Computed values

We ran r2SCAN on amorphous TiB2 with one Ti atom replaced by Ge (mean over sites) (remark: not checked against measurements; a learned potential made the glass; some hops differ from the host atom's; sites were chosen for an easy hop of the host's atom) and found that its binding energy of the solute–V_Ti pair at neighbouring sites (positive = bound) is 0.21 eV.
We ran r2SCAN on amorphous TiB2 with one Ti atom replaced by In (mean over sites) (remark: not checked against measurements; a learned potential made the glass; some hops differ from the host atom's; sites were chosen for an easy hop of the host's atom) and found that its binding energy of the solute–V_Ti pair at neighbouring sites (positive = bound) is 0.42 eV and its ΔE_a vs Ti self-diffusion, vacancy hop (barrier difference − binding) is -1.38 eV.
We ran r2SCAN on amorphous Ti42C17N41 with one Ti atom replaced by P (mean over sites) (remark: not checked against measurements; a learned potential made the glass; only 2 sites gave a value; sites were chosen for an easy hop of the host's atom) and found that its binding energy of the solute–V_Ti pair at neighbouring sites (positive = bound) is 0.80 eV.